Simulation summary

ωB97X-D3(BJ) predicts that the vapor-phase conversion of HfHF3 and SiH4 into HfH2F2 and SiH3F by exchange of ligands has a Hf-H distance (new bond in the first product) of 1.85 Å, a Hf-H Mayer bond order (new bond in the first product) of 0.97, a Hirshfeld charge on the Hf in the first product of 0.87 e, a Si-F distance (new bond in the second product) of 1.61 Å, a Si-F Mayer bond order (new bond in the second product) of 1.06 and a Hirshfeld charge on the Si in the second product of 0.43 e.